IGZO (ZnInGaO$_{4}$) [R3m], Co$_{\mathrm{In}}$ defect, direction-averaged, ordered cell, neutral charge state, n$_{def}$ = 1×10^20 cm^-3
functional: PBEsol (partly with r²SCAN force constants) + T-matrix and Boltzmann transport
remark: the same calculation in r2SCAN missed its lab check; the real, disordered material conducts heat much less well
lattice thermal conductivity at 300 K with a boundary scattering length of 20 nm: 5.06 W/mK
lattice thermal conductivity at 300 K with a boundary scattering length of 100 nm: 8.91 W/mK
lattice thermal conductivity at 300 K with a boundary scattering length of 1000 nm: 15.2 W/mK